| formula | space group | theory | remark | mixing enthalpy with respect to Fd-3m KPb2 and Fd-3m KP2 [meV atom⁻¹] |
|---|---|---|---|---|
| K2PbP3 | R-3m | WC | doubtful: it includes the strain energy of another functional's geometry | -2.627 |